DFT results

formula; space group; system; theory; work function [eV]
Ir2O2F3; No. 15; (001) surface, 10.8 Å thick layer; HSE; 6.16
Ba-Bi compound BaBi3; No. 221; (111) surface, 5.8 Å thick layer; TASK; 2.65
Ti-Cr-Rh compound Ti2CrRh; No. 123; (110) surface, 8.5 Å thick layer; GGA-PBEsol; 4.49
RhB (rhodium monoboride); No. 194; (10-10) surface, 5.8 Å thick layer; r²SCAN; 4.42
Ti-W-Zn compound Ti3W2Zn; -; (110) thin film, thickness t ≈ 9 Å; GGA-PBEsol; 4.73
CaNi2In2; C2/m; (010) surface, 11.9 Å film; HSE12s; 3.64
Mg-La-Cu compound MgLa4Cu; No. 123; (101) surface, 10.6 Å thick layer; GGA-PBEsol; 2.90
Sr-Sc-Pt-Zn compound SrScPt2Zn; No. 119; (100) surface, 6.3 Å thick layer; r²SCAN; 3.52